Ca$_2$MgPtO$_6$ (P2$_1$/c, #14)
functional: HSE06
calculated min. direct gap: 0.46 eV

Eu$_2$As$_6$O$_{11}$ (P1, #1)
functional: r2SCAN
μ$_{0M}$: 0.55 T

NiTi4Te8 (C2/m)
functional: r2SCAN+rVV10
enthalpy of formation: -0.74 eV/atom

Na$_2$Tl$_3$AgCl$_6$ (C2/m, #12)
functional: r2SCAN+rVV10 shifted to the HSE06 gap
direct absorption onset at α = 1 μm⁻¹: 3.65 eV
calculated energy difference ΔE (absorption onset minus band gap): 0.16 eV
direct absorption onset at α = 10 μm⁻¹: 4.26 eV
optical absorption coefficient for vertical transitions at a wavelength of 589 nm: 0.00 per μm
ideal solar conversion efficiency of a 0.5 micron thick PV cell without phonon-assisted absorption: 0.7 %

PuTe$_2$Se (Cmcm, #63)
functional: HSE06
calculated energy gap: 0.00 eV

Na2Sc2TcO6 (C2/m)
functional: r2SCAN
effective mass of electrons: 4.60 m_0

Cu6FeO8 (Fm-3m)
functional: r2SCAN+U
μ$_{0M}$: 0.25 T

CsIn(HPO$_4$)$_2$ (P$\bar{1}$, #2)
functional: r2SCAN
number of 1s electrons per hydrogen atom in filled states: 0.4
centre of gravity of the occupied H 1s states with respect to the top of the valence band: -7.50 eV
number of 3p electrons per phosphorus atom in filled states: 1.1
centre of gravity of the occupied P 3p states with respect to the top of the valence band: -4.96 eV
number of 2p electrons per oxygen atom in filled states: 5.0
centre of gravity of the occupied O 2p states with respect to the top of the valence band: -2.69 eV

CaRuZn (Imma, #74)
functional: r2SCAN
stiffness matrix element C$_{11}$: 211 GPa
stiffness matrix element C$_{12}$: 59.4 GPa
stiffness matrix element C$_{13}$: 78.2 GPa
stiffness matrix element C$_{22}$: 129 GPa
stiffness matrix element C$_{23}$: 80.8 GPa
stiffness matrix element C$_{33}$: 145 GPa

La$_3$CoIn$_3$Ge$_2$ (P$\bar{6}$2m, #189)
functional: r2SCAN
net spin moment: 0.00 Bohr magnetons per atom

Y$_2$Ir$_7$B$_3$ (P6/mmm, #191)
functional: r2SCAN
Y 4d partial density of states at the Fermi level per eV per Y atom: 0.32
Ir 5d partial density of states at the Fermi level per eV per Ir atom: 0.57
B 2p partial density of states at the Fermi level per eV per B atom: 0.14

Rh5Si3 (Pbam)
functional: r2SCAN
abs. cross section per particle volume (small sphere in water, 400–700 nm): 14 μm²/μm³
abs. cross section per particle volume (small sphere in water, 700–1350 nm): 4.5 μm²/μm³

Y$_2$RuAlC (P4/mmm, #123)
functional: r2SCAN
enthalpy of formation: -0.45 eV/atom

TeSe$_2$ (P1, #1)
functional: r2SCAN+rVV10
electron DOS effective mass: 0.31 m_0
effective density of states in the conduction band at 300 K: 4.4e+18 per cm³
energy offset of the second conduction band from the first: 0.66 eV
hole mass: 0.30 m_0
effective hole mass for density of states calculations: 1.6 m_0
effective density of states at the valence band edge at 300 K: 5e+19 per cm³

NaTaTeO6 (P-31c)
functional: r2SCAN
mean Na Bader volume: 9.0 Å3
mean Ta Bader volume: 9.2 Å3
mean Te Bader volume: 8.6 Å3
mean O Bader volume: 15.8 Å3

FeCr$_2$IrO$_8$ (Cmmm, #65)
functional: r2SCAN+U
number of 3d electrons per iron atom in filled states: 5.6
occupied Fe 3d band center relative to the Fermi level: -6.00 eV
number of 3d electrons per chromium atom in filled states: 4.0
occupied Cr 3d band center relative to the Fermi level: -3.06 eV
number of 5d electrons per iridium atom in filled states: 6.3
occupied Ir 5d band center relative to the Fermi level: -4.37 eV